Computed values

## amorphous In-Ga-Zn-O (In:Ga:Zn = 3:1:1), In atom (bonded to 5 O; 3.99 Å from the defect) at an O vacancy holding one H (charge -1; as H on metal; the missing O was bonded to 4 In; nearest metals In at 2.2 Å, In at 2.3 Å, In at 2.5 Å, In at 2.6 Å and Ga at 3.5 Å)
r2SCAN results
remark: such values missed their lab check, which had only other elements; a learned potential made the glass; it may ionize in a larger cell; metals trap two of the electrons, and in HSE06 such forms are almost never as stable as charge +1
¹¹⁵In quadrupolar coupling constant C_Q: 168 MHz
quadrupolar asymmetry parameter η_Q: 0.67